DFT results

DFT (r2SCAN) predicts that tetragonal BaScSn (P4/nmm, #129) has a ρab (phonon-limited, 300 K) of 83.90 μΩ-cm, an e-ph resistivity at 300 K (I ∥ c) of 68.44 μΩ-cm, a dimensionless electron–phonon coupling λel-ph of 0.349 and an electronic mean free path at T = 300 K of 3.334 nm.

DFT (r2SCAN) predicts that ZrAl (P4/mmm) has a ρab (phonon-limited, 300 K) of 16.34 μΩ-cm, an e-ph resistivity at 300 K (I ∥ c) of 28.70 μΩ-cm, a dimensionless electron–phonon coupling λel-ph of 0.510 and an electronic mean free path at T = 300 K of 5.643 nm. As measured, ZrAl (Cmcm) has a resistivity of 105 μΩ cm (293 K).

DFT (r2SCAN) gives Zn3GaO4 (I-42m) a ρab (phonon-limited, 300 K) of 18.26 μΩ-cm, an e-ph resistivity at 300 K (I ∥ c) of 19.12 μΩ-cm, a dimensionless electron–phonon coupling λel-ph of 0.300 and an electronic mean free path at T = 300 K of 14.91 nm.

DFT (r2SCAN) predicts that tetragonal WRuAl₂ (I4/mmm, #139) (cell parameters taken from WRuNi₂) has a ρab (phonon-limited, 300 K) of 12.02 μΩ-cm, an e-ph resistivity at 300 K (I ∥ c) of 11.55 μΩ-cm, a dimensionless electron–phonon coupling λel-ph of 0.608 and an electronic mean free path at T = 300 K of 6.205 nm.

DFT (r2SCAN) predicts that hexagonal Ag₅In (P6̄m2, #187) has a ρab (phonon-limited, 300 K) of 4.991 μΩ-cm, an e-ph resistivity at 300 K (I ∥ c) of 5.460 μΩ-cm, a dimensionless electron–phonon coupling λel-ph of 0.271 and an electronic mean free path at T = 300 K of 22.15 nm.

DFT (r2SCAN) gives trigonal W₂RhCuAl₈ (P312, #149) a ρab (phonon-limited, 300 K) of 89.22 μΩ-cm, an e-ph resistivity at 300 K (I ∥ c) of 84.04 μΩ-cm, a dimensionless electron–phonon coupling λel-ph of 0.558 and an electronic mean free path at T = 300 K of 4.479 nm.

DFT (r2SCAN) gives tetragonal SrCuGe₃ (I4mm, #107) a ρab (phonon-limited, 300 K) of 11.52 μΩ-cm, an e-ph resistivity at 300 K (I ∥ c) of 84.29 μΩ-cm, a dimensionless electron–phonon coupling λel-ph of 0.356 and an electronic mean free path at T = 300 K of 12.26 nm.

DFT (r2SCAN) gives Ti2NiSi2 (P4/mbm) a ρab (phonon-limited, 300 K) of 48.28 μΩ-cm, an e-ph resistivity at 300 K (I ∥ c) of 50.30 μΩ-cm, a dimensionless electron–phonon coupling λel-ph of 0.245 and an electronic mean free path at T = 300 K of 5.066 nm.

DFT-PBEsol predicts that Zr2InMg (P4/mmm) (on the lattice of Zr2InAl) has a ρab (phonon-limited, 300 K) of 22.69 μΩ-cm, an e-ph resistivity at 300 K (I ∥ c) of 73.90 μΩ-cm, a dimensionless electron–phonon coupling λel-ph of 0.488 and an electronic mean free path at T = 300 K of 4.641 nm.

DFT (r2SCAN) gives tetragonal LaZn₃Ga (I4mm, #107) a ρab (phonon-limited, 300 K) of 16.82 μΩ-cm, an e-ph resistivity at 300 K (I ∥ c) of 16.94 μΩ-cm, a dimensionless electron–phonon coupling λel-ph of 0.398 and an electronic mean free path at T = 300 K of 8.860 nm.

DFT (r2SCAN) predicts that tetragonal VMo₅Ge₂ (P4̄m2, #115) has a ρab (phonon-limited, 300 K) of 21.46 μΩ-cm, an e-ph resistivity at 300 K (I ∥ c) of 22.42 μΩ-cm, a dimensionless electron–phonon coupling λel-ph of 0.531 and an electronic mean free path at T = 300 K of 5.158 nm.

DFT-PBEsol gives tetragonal Pd₂NiSn (P4/mmm, #123) (remark: doubtful) a ρab (phonon-limited, 300 K) of 55.98 μΩ-cm, an e-ph resistivity at 300 K (I ∥ c) of 47.04 μΩ-cm, a dimensionless electron–phonon coupling λel-ph of 0.153 and an electronic mean free path at T = 300 K of 14.61 nm.

DFT (r2SCAN) gives tetragonal TiRuRh₂ (P4/mmm, #123) a ρab (phonon-limited, 300 K) of 18.87 μΩ-cm, an e-ph resistivity at 300 K (I ∥ c) of 15.63 μΩ-cm, a dimensionless electron–phonon coupling λel-ph of 0.712 and an electronic mean free path at T = 300 K of 4.275 nm.

DFT-PBEsol gives hexagonal V₂NSb (P6₃/mmc, #194) (cell parameters taken from V₂NAs) a ρab (phonon-limited, 300 K) of 59.35 μΩ-cm, an e-ph resistivity at 300 K (I ∥ c) of 40.36 μΩ-cm, a dimensionless electron–phonon coupling λel-ph of 1.008 and an electronic mean free path at T = 300 K of 1.717 nm.

DFT (r2SCAN) gives ZrTiC2 (P4/mmm) a ρab (phonon-limited, 300 K) of 26.10 μΩ-cm, an e-ph resistivity at 300 K (I ∥ c) of 25.34 μΩ-cm, a dimensionless electron–phonon coupling λel-ph of 0.289 and an electronic mean free path at T = 300 K of 12.14 nm.

DFT (r2SCAN) predicts that hexagonal Sc₂TeS (P6₃/mmc, #194) (cell parameters taken from Y₂TeS) (remark: doubtful) has a ρab (phonon-limited, 300 K) of 74.08 μΩ-cm, an e-ph resistivity at 300 K (I ∥ c) of 204.7 μΩ-cm, a dimensionless electron–phonon coupling λel-ph of 0.197 and an electronic mean free path at T = 300 K of 5.858 nm.